Task: estimate the PET-OMat-S (machine-learned potential) result for hexagonal ordered W₀.₅Mo₀.₅N [P-6m2, No. 187].
Answer: ΔE_f -0.39 eV atom⁻¹

Q: What does r2SCAN give for hexagonal In₂B₂N₃As [P-6m2, No. 187] (remark: doubtful: it includes the strain energy of another functional's geometry)?
A: The ΔE_f is 0.60 eV atom⁻¹.

Q: What does PBEsol give for Na2SiO3 [Cmc21] (remark: doubtful: it includes the strain energy of another functional's geometry)?
A: The ΔE_f is -2.41 eV atom⁻¹.
In experiments on it, the formation enthalpy is -1554.9 kJ/mol (298 K).

Q: What does PBEsol give for rhombohedral ordered Cd₀.₂Mg₀.₈S [R3m, No. 160]?
A: The ΔE_f is -1.26 eV atom⁻¹.